First-principles data

Ni₂CoRb₂S₄ (Fmmm, no. 69), neutral cobalt vacancy (VCo), relative to the pure elements, supercell of 36 atoms / hybrid DFT (HSE06) (remark: doubtful: it includes the strain energy of another functional's geometry) / ΔE_f: 2.96 eV